H(ads) on Mo(110) with an existing (CH₃)₃CN coverage of 1.7 nm⁻², A = 1.75 nm²
functional: r2SCAN+rVV10//rev-vdW-DF2
remark: the same calculation in rev-vdW-DF2 missed its lab check on clean surfaces; the clean surface's cell may differ in width
ΔΔE_ads vs. clean surface (positive = weaker binding): -0.06 eV